Tl2TeO6 (space group P321, #150) by r2SCAN+rVV10 => volume 13.3 Å³ per atom
Si5P6H14 (space group I213, #199) by r2SCAN => volume 73.8 Å³ per atom